DFT results

Formula & Space group & Case & Functional & Remark & Result \\
\hline
a C vacancy near the interface of SiO2 on 4H-SiC(11-20) & - & 2.3 Å into the 4H-SiC from interface 1, at a site bonded to 4 Si, Fermi level at the VBM of 4H-SiC, against graphite & DFT (r2SCAN) & one site in one model; not checked against measurements & defect formation energy in charge state +2 2.27 eV \\
amorphous In-Ga-Zn-O (In:Ga:Zn = 1:3:6) & - & Zn atom (bonded to 4 O; 3.92 Å from the defect) at an O vacancy with one H 4.2 Å away (charge -1; as H on metal; the missing O was bonded to 1 Ga and 3 Zn; the metals nearest to the vacant site are Zn at 1.4 Å, Zn at 1.4 Å, Zn at 1.6 Å, Zn at 3.4 Å and Zn at 3.4 Å) & LAK on r2SCAN geometries & such values missed their lab check; a learned potential made the glass; metals trap two of the electrons, and in HSE06 such forms are almost never as stable as charge +1 & ⁶⁷Zn quadrupolar coupling constant C_Q -19.0 MHz \\
Pca2_1 Hf0.5Zr0.5O2(111) ferroelectric capacitor with Ir(111) electrodes under short-circuit boundary conditions & - & 6 cation planes thick, ordered alloy, fcc Ir strained to fit the film, abrupt single-domain model, polarization counted from cubic fluorite, with 1/2 N added for each outermost cation at its top interface, polarized away from the top interface & r2SCAN+rVV10 & not checked against measurements & polarisation perpendicular to the film for its central atomic structure at E = 0, relative to Fm-3m fluorite 25.8 μC/cm2; D (mid-film) 24.2 μC/cm2; out-of-plane lattice strain in the center of the film relative to bulk under the same in-plane strain 0.1 %; bulk value of the average out-of-plane cation–anion polar shift 0.17 angstrom \\
amorphous In-Ga-Zn-O (In:Ga:Zn = 1:4:1) & - & O atom (neighbours Ga at 1.91 Å (which has 5 O), Zn at 2.12 Å (4 O), In at 2.12 Å (5 O), In at 2.37 Å (6 O); 2.41 Å from the defect) at an O vacancy (charge +2; the missing O was bonded to 2 Ga and 1 Zn; nearest metals Ga at 1.9 Å, Zn at 2.1 Å, Ga at 2.6 Å, Ga at 3.4 Å and Ga at 3.4 Å) & DFT (r2SCAN) & such values missed their lab check; a learned potential made the glass; includes a lasting rearrangement of the glass & ¹⁷O quadrupolar coupling constant C_Q 2.57 MHz; ηQ 0.46 \\
surface dissociation step Hf(NH3)F2* + * → Hf(NH3)F* + F* on Hf/N-terminated HfN(100) & - & - & harmonic transition-state theory on optB88-vdW//rev-vdW-DF2 & the same calculation in rev-vdW-DF2 missed its lab check on barriers & log10 of the rate constant of the forward reaction in s⁻¹ at 200 °C -1.9; log10 of the rate constant of the forward reaction in s⁻¹ at 300 °C 0.4; log10 of the rate constant of the forward reaction in s⁻¹ at 400 °C 2.0; log10 of the reverse rate constant in s⁻¹ at 300 °C, per site at unit coverages 8.3 \\
an adlayer of acac on Al/Cu-terminated θ-CuAl2(101) & - & 1.41 nm² cell, acac: acetylacetonate & RPBE//rev-vdW-DF2 & not checked against measurements & adlayer formation energy per adsorbate at 0.7 nm⁻², from CH4(g), H2O(g) and H2(g) 5.17 eV; adlayer formation energy per adsorbate at 1.4 nm⁻², from CH4(g), H2O(g) and H2(g) 5.26 eV; adlayer formation energy per adsorbate at 2.1 nm⁻², from CH4(g), H2O(g) and H2(g) 5.48 eV; adlayer formation energy per adsorbate at 2.8 nm⁻², from CH4(g), H2O(g) and H2(g) 5.66 eV; adlayer formation energy per adsorbate at 3.6 nm⁻², from CH4(g), H2O(g) and H2(g) 5.93 eV \\
α-cristobalite SiO2(101) with 4.9 single silanols per nm² & - & C atom (in C7H9Mn; bonded to 2 H and 2 C) of the adsorbed product of the step O-H* + Mn(EtCp)2 → O-Mn(EtCp)* + EtCpH, coverage 0.61 per nm² & r2SCAN+rVV10 & the product may have lower forms & length of the shortest carbon–hydrogen bond 1.09 angstrom; length of the longest carbon–hydrogen bond 1.10 angstrom; smallest bonded C–C distance 1.50 angstrom; longest C–C bond length 1.53 angstrom; perpendicular height above the outermost heavy atom of the adsorbate-free substrate 2.0 angstrom \\
Pd3/MoS2 monolayer, freestanding, with 1 in 16 top S atoms vacant & - & unreacted with the surface & r2SCAN+rVV10 & this method missed its lab check; only one of the forms has an atom in the vacancy; the flat form isn't level & flat-lying to heaped or upright conversion energy 3.22 eV \\
magnesium oxide & Fm-3m, no. 225 & palladium-on-magnesium substitution (PdMg), neutral, 2 unpaired electrons, 1e20 defects/cm³ & r2SCAN + T-matrix and Boltzmann transport & this method missed its lab check; leaves out scattering by the defect's spin or reorientation & lattice thermal conductivity (T = 300 K, boundary mean free path Λb = 20 nm) 17.0 W/m-K; lattice thermal conductivity (T = 300 K, boundary mean free path Λb = 100 nm) 25.8 W/m-K; lattice thermal conductivity (T = 300 K, boundary mean free path Λb = 1000 nm) 33.5 W/m-K \\
RuTi & Pm-3m, no. 221 & Re solute, rich limits set by the pure elements or spontaneous vacancies, ignoring other compounds & DFT (r2SCAN) & this method missed its lab check & activation energy for Ru-vacancy-mediated diffusion at equilibrium under Ru-rich conditions, referenced to the most stable site 7.71 eV; equilibrium activation energy for diffusion by the Ru vacancy mechanism, relative to its most stable site (Ti-rich limit) 6.01 eV \\
hafnium oxide & Pca2_1, no. 29 & magnesium–nitrogen complex (MgHf–NO), charge +2, spin 1/2, on the O site with 3 Hf at a mean 2.10 Å, about C1 symmetry, nucleus: O with 1 N at 1.34 Å, 1 Mg at 2.09 Å and 2 Hf at 2.39 to 2.83 Å, 1.34 Å from the atom with the most spin & DD-PBE0 on HSE06 geometries & the electron may be partly the host's own & isotropic part of the ¹⁷O hyperfine tensor -20.5 MHz; ¹⁷O dipolar hyperfine coupling T (A∥ = a_iso + 2T) -36.5 MHz; nuclear quadrupole coupling constant of ¹⁷O -12.3 MHz; Voronoi atomic spin population ρ 0.198 electrons \\
the gas-phase protolysis Ta(CH3O)3F2 + CH3OH → Ta(CH3O)4F + HF & - & - & ωB97M-V//ωB97X-D3(BJ) & this method missed its lab check on transition metals' reaction enthalpies & heat of reaction ΔH at 298 K 30.5 kJ mol⁻¹; reaction Gibbs energy ΔrG at 100 °C and 1 bar 40.0 kJ mol⁻¹; reaction Gibbs energy ΔrG at 200 °C and 1 bar 42.8 kJ mol⁻¹; reaction Gibbs energy ΔrG at 300 °C and 1 bar 45.4 kJ mol⁻¹; reaction Gibbs energy ΔrG at 400 °C and 1 bar 48.0 kJ mol⁻¹ \\